LaRhSn2 (space group Cmcm, no. 63), (100) slab, 11.3-Å-thick slab; hybrid DFT (HSE06); calculated electronic band gap 0.00 eV
Ag3Au3Mg2 (space group Immm, no. 71), point defect Hg_Au (14-fold site), site fraction 1/12; DFT-PBEsol; substitutional energy 0.36 eV